Simulation summary

- amorphous Ga-Zn-O with Ga:Zn = 1:5, hydroxyl's H at interstitial H (charge -1; with two electrons trapped on metals): r2SCAN (remark: such values missed their lab check, which had only other elements; a learned potential made the glass; some sites may ionize in a larger cell; most sites include a lasting rearrangement of the glass; most sites are probably less stable than at charge +1) arithmetic mean of the ²H C_Q magnitudes at 30 sites 0.243 MHz, minimum magnitude of the ²H quadrupolar coupling constant C_Q over 30 sites 0.156 MHz, upper end of the range of ²H C_Q magnitudes at 30 sites 0.308 MHz, SD (1σ) of abs(C_Q) for ²H over 30 sites 0.042 MHz, mean abs(C_Q) for ²H over the 5 sites whose O is coordinated to 1 Ga + 1 Zn 0.241 MHz, mean abs(C_Q) for ²H over the 3 sites whose O is coordinated to 1 Ga + 2 Zn 0.230 MHz
- amorphous Ga-Zn-O with Ga:Zn = 1:1, H on metal at an O vacancy holding one H (charge -1; with two electrons trapped on metals): HSE06 on r2SCAN geometries (remark: such values missed their lab check, which had only other elements; a learned potential made the glass; some sites may ionize in a larger cell; some sites aren't minima in HSE06; some sites include a lasting rearrangement of the glass) arithmetic mean of the ²H C_Q magnitudes at 27 sites 0.072 MHz, minimum magnitude of the ²H quadrupolar coupling constant C_Q over 27 sites 0.044 MHz, upper end of the range of ²H C_Q magnitudes at 27 sites 0.092 MHz, SD (1σ) of abs(C_Q) for ²H over 27 sites 0.012 MHz, mean ²H abs(C_Q), 3 sites bonded to 1 Ga 0.078 MHz, mean ²H abs(C_Q), 4 sites bonded to 2 Ga 0.082 MHz